DFT results

Formula  System  Method  Remark  Trap level E_t(+2/+1) referenced to E_V of orthorhombic HfO2 [eV]  Trap level E_t(+1/0) referenced to E_V of orthorhombic HfO2 [eV]
O vacancy with 2 H atoms added near the interface between orthorhombic HfO2(100) and amorphous SiO2  0.7 Å from interface 1, on the orthorhombic HfO2 side  HISS  one site in one model; a metastable level in HSE06; the same calculation in HSE06 missed its lab check  5.75  4.27